Q: What does DFT-LDA give for rhombohedral HgSiSb₂ [R3m]?
A: The density of states within about 0.2 eV of the Fermi energy is 0.351 states/eV per atom.

Task: estimate the RPBE result for cubic Sr₂CuWO₆ [Fm-3m].
Answer: density of states within about 0.2 eV of the Fermi energy 0.404 states/eV per atom

Task: estimate the r2SCAN meta-GGA result for a 2D sheet of NiPd₅Br₂.
Answer: density of states within about 0.2 eV of the Fermi energy 1.204 states/eV per atom, spin polarisation in the vicinity of the Fermi level -61.97 % and highest spin magnetic moment among all atomic sites 1.348 μB

Q: What does DFT (PBE) give for cubic CoCuAl₂ [Fm-3m]?
A: The density of states within about 0.2 eV of the Fermi energy is 0.535 states/eV per atom, the mean Fermi velocity ⟨v_F⟩ is 5.394 10⁵ m/s, the polycrystalline shear modulus in the Voigt-Reuss-Hill approximation is 63.30 GPa, the Hill-averaged Young's modulus is 166.2 GPa, the stiffness matrix element C11 is 184.8 GPa and the stiffness matrix element C12 is 130.2 GPa.

Task: estimate the DFT (PBE) result for hexagonal TiPdGe [P-62m].
Answer: density of states within about 0.2 eV of the Fermi energy 0.472 states/eV per atom

Task: estimate the r2SCAN meta-GGA result for orthorhombic Sr₂CuO₃ [Immm] (+0.75% [010] uniaxial strain).
Answer: density of states within about 0.2 eV of the Fermi energy 0.115 states/eV per atom, strain energy per atom 0.392 meV/atom and tension-positive uniaxial stress 1.278 GPa

Task: estimate the DFT-LDA result for antiperovskite Cr3GaN [Pm-3m] (+2% biaxial strain in the (001) plane, other dimensions held).
Answer: density of states within about 0.2 eV of the Fermi energy 1.043 states/eV per atom

Task: estimate the optB86b-vdW result for FeCo3 [Pmm2] (-2% biaxial strain in the (010) plane).
Answer: density of states within about 0.2 eV of the Fermi energy 1.174 states/eV per atom, mean Fermi velocity ⟨v_F⟩ 2.182 10⁵ m/s, spin polarisation in the vicinity of the Fermi level -55.54 % and highest spin magnetic moment among all atomic sites 2.367 μB

Q: What does DFT-LDA give for tetragonal HfZr₂N₃ [I4/mmm] (fixed HfTi₂N₃ cell)?
A: The density of states within about 0.2 eV of the Fermi energy is 0.265 states/eV per atom.

Task: estimate the DFT (PBEsol) result for hexagonal PtVSi [P6₃/mmc] (+0.75% (0001) biaxial strain).
Answer: density of states within about 0.2 eV of the Fermi energy 0.984 states/eV per atom, spin polarisation in the vicinity of the Fermi level 7.72 %, highest spin magnetic moment among all atomic sites 0.359 μB, strain energy per atom 2.061 meV/atom and average in-plane stress (σ_xx + σ_yy)/2 (tensile > 0) 3.271 GPa

Q: What does AM05 give for Cu6AlBi [Pmm2]?
A: The density of states within about 0.2 eV of the Fermi energy is 0.283 states/eV per atom.

Task: estimate the DFT (PBEsol) result for cubic TiMoIr₄ [F-43m].
Answer: density of states within about 0.2 eV of the Fermi energy 1.305 states/eV per atom

Q: What does DFT (PBE) give for orthorhombic Ti₄AgCu₃ [Amm2] (+1% (001) biaxial strain)?
A: The density of states within about 0.2 eV of the Fermi energy is 0.632 states/eV per atom, the strain energy per atom is 1.626 meV/atom and the average in-plane stress (σ_xx + σ_yy)/2 (tensile > 0) is 1.639 GPa.

Task: estimate the r2SCAN meta-GGA result for trigonal Pb₃Bi₂ [P-3m1] (remark: doubtful).
Answer: density of states within about 0.2 eV of the Fermi energy 0.355 states/eV per atom

Task: estimate the r2SCAN+rVV10 result for trigonal InAuB₂C₂ [P-3m1] (fixed InHgB₂C₂ cell).
Answer: density of states within about 0.2 eV of the Fermi energy 0.320 states/eV per atom

Task: estimate the DFT (PBE) result for orthorhombic InSb [Immm] (-1.5% (100) biaxial strain).
Answer: density of states within about 0.2 eV of the Fermi energy 0.397 states/eV per atom, mean Fermi velocity ⟨v_F⟩ 12.54 10⁵ m/s, strain energy per atom 4.204 meV/atom and average in-plane stress (σ_xx + σ_yy)/2 (tensile > 0) -1.288 GPa